1. clean Mo(110), reaction Mo(PhEt)2 → Mo(PhEt)* + PhEt* (Mo(PhEt)2 = bis(ethylbenzene)molybdenum) at a full inhibitor layer of 3-hexyne (bound by hexyne → C6H9* + ½ H2; 3.3 per nm²), simulation cell cross-section 1.54 nm²: optB88-vdW//r2SCAN+rVV10 (remark: not checked against measurements; a structure isn't fully relaxed; a surface atom is drawn up, over an unknown barrier; from a constrained structure, not a true saddle; its electronic state is in doubt; the inhibitors move aside, over an unknown barrier) transition-state level, with the zero of energy at the separated reactants 7.84 eV, ΔE_TS = E_TS(with inhibitor) − E_TS(without inhibitor), best site on each surface 10.77 eV
2. clean W(100), one impact of a neutral 15 eV He atom, incident along the normal, on a line that passes 1.18 Å from W at the top and 1.79 Å from W at the top, slab at 0 K, at the moment of the greatest force on the projectile: RPBE on r2SCAN geometries (remark: not checked against measurements; one trajectory, not a mean) potential energy relative to the slab at rest and the projectile at infinity 6.75 eV
3. diamond cubic silicon in Fd-3m, cubic, nearest-neighbor Zn_{Si}–Zn_{Si} pair, charge +1, spin 1/2, about C2h symmetry, nucleus: Si with 4 Si at 2.33 to 2.36 Å, 3.81 Å from the atom with the most spin, mean of 4 alike: hybrid DFT (HSE06) (remark: probably depends on the cell's size; sensitive to the k-mesh; the isotropic part lacks core polarization) ²⁹Si A-tensor principal component of least magnitude -2.65 MHz, intermediate-magnitude principal value of the ²⁹Si hyperfine tensor 3.06 MHz, ²⁹Si principal hyperfine coupling constant of largest magnitude 3.33 MHz
4. atomic Cl adsorbed on bare TiN(100), coverage 0.86 per nm²: vdW-DF2 shortest bond from adsorbate Cl to surface Ti 2.38 Å
5. gas-phase reaction Hf(NMe2)3(SH) → Hf(NMe2)3 + SH: a collision-limit estimate on ωB97M-V//PBE0-D3(BJ) (remark: not checked against measurements) log10 of the upper-bound first-order rate constant (s⁻¹) in the high-pressure limit at 200 °C -29.7, log10 of the upper-bound first-order rate constant (s⁻¹) in the high-pressure limit at 300 °C -21.5, log10 of the upper-bound first-order rate constant (s⁻¹) in the high-pressure limit at 400 °C -15.7
6. gas-phase dissociation Al(OiPr)3⁺ → Al(OiPr)2 + OiPr⁺ (rearranged): ωB97M-V//ωB97X-D3(BJ) (remark: not checked against measurements) D(0 K) 1.51 eV
7. amorphous TiO2 with 4.1 OH per nm², reaction O-H* + butanal → O-(butanal·H)*, 1.46 nm² cell: r2SCAN+rVV10 (remark: this method missed its lab check on barriers; one patch of a glass that a learned potential made) activation energy E_a referenced to the adsorbed state 0.63 eV, transition-state level, with the zero of energy at the separated reactants -0.60 eV
8. gaseous OsI4, name: osmium tetraiodide: B2GP-PLYP-D3(BJ)//ωB97X-D3(BJ) (remark: not checked against measurements; the ion may have a lower form) adiabatic ionisation energy 7.77 eV
9. gaseous GaMe2(OSiMe3)⁻, doublet, anion of: dimethyl(trimethylsiloxo)gallium: ωB97X-D3(BJ) shortest Ga–C bond length (central atom to ligand) 2.023 Å, max. central atom-ligand distance d(Ga-C) 2.035 Å, interatomic distance d(Ga-O) 1.907 Å, angle between two Ga–C bonds 113 deg, smallest C–Ga–O bond angle 104 deg, largest angle subtended at Ga by C and O 107 deg
10. amorphous ternary oxide containing gallium and zinc in a mole ratio of 5 to 1, Zn atom (bonded to 4 O; 2.92 Å from the defect) at an O vacancy holding two H (charge +2; as one H on metal and a hydroxyl; the missing O was bonded to 2 Ga and 2 Zn; nearest metals Ga at 1.8 Å, Zn at 2.2 Å, Ga at 2.3 Å, Zn at 2.5 Å and Ga at 3.2 Å): HSE06 on r2SCAN geometries (remark: such values missed their lab check; a learned potential made the glass) ⁶⁷Zn quadrupole coupling constant (C_Q) 14.6 MHz
11. clean Ag(111), ordered monolayer of the thiol C18H38S (R-SH → RS* + ½ H2, R = octadecyl), 5.56 molecules/nm², 2 per cell: BEEF-vdW on rev-vdW-DF2 geometries (remark: not checked against measurements; without the metal adatoms that real thiolates bind) monolayer formation energy per molecule from the uncoated substrate and the vapor (negative values favorable) -1.42 eV
12. α-gallium nitride, nearest-neighbor La_{Ga}–v_{Ga} pair, in the energetically most favorable arrangement on its migration route: DFT (r2SCAN) (remark: a rival form or path lies close; not checked against measurements) lowest principal value of the defect elastic dipole, q = -3, Fermi energy at the valence-band maximum (expansion positive) 3.8 eV, second-largest principal value of the elastic dipole tensor P_ij at q = -3 with the Fermi level at the valence band edge (positive sign for expansion) 26.9 eV, elastic dipole tensor, max. principal value (q = -3, E_F at VBM, > 0 for expansion) 30.9 eV
13. adsorbed Ta(CH3O) on ε-TaN(10-11) (N termination): rev-vdW-DF2 shortest Ta–N bond length between adsorbate and surface 2.02 Å, shortest Ta_ads–Ta_surf distance 2.87 Å, adsorbate C–H bond length 1.10 Å, adsorbate Ta–O bond length 1.88 Å, adsorbate C–O bond length 1.41 Å
14. amorphous InGaZnO_x (In/Ga/Zn molar ratio 4/2/3), O atom (neighbours Ga at 1.83 Å (which has 4 O), Zn at 2.11 Å (5 O), In at 2.18 Å (5 O), In at 2.32 Å (5 O); 3.04 Å from the defect) at an O vacancy holding one H (charge -1; as H on metal; the missing O was bonded to 2 In and 1 Zn; nearest metals In at 1.7 Å, In at 2.1 Å, Zn at 2.1 Å, In at 3.4 Å and In at 3.5 Å): HSE06 ΔSCF on r2SCAN geometries (remark: not checked against measurements; a learned potential made the glass; metals trap two of the electrons, and in HSE06 such forms are almost never as stable as charge +1; without the cell's charged background, about 0.2 eV higher per unit of positive charge) O 1s binding energy relative to the average for oxygen in the defect-free film -0.23 eV
15. Y-doped tetragonal ZrO2 (P42/nmc, 12.5% cation substitution, 3.12% of O sites vacant for charge compensation) with dopants sequentially filling adjacent cation planes perpendicular to the b axis of the polar phase, fully relaxed Zr28Y4O62 supercell: DFT (LDA) (remark: the same calculation in r2SCAN+rVV10 missed its lab check; the polar phase is strongly distorted) energy referenced to the polar Pca21 structure -35.6 meV per formula unit
16. beta-silicon nitride, As_{N} defect, charge -1, spin 1/2, on the N site with 3 Si at a mean 1.74 Å, about C1 symmetry, nucleus: N with 3 Si at 1.71 to 1.76 Å, 1.76 Å from the atom with the most spin: DD-PBE0 on HSE06 geometries (remark: this charge is never the stable one) ¹⁴N isotropic hyperfine coupling constant 81.5 MHz, b(¹⁴N) in A∥ = a + 2b 3.62 MHz, net spin within the atom's Voronoi cell 0.098 electrons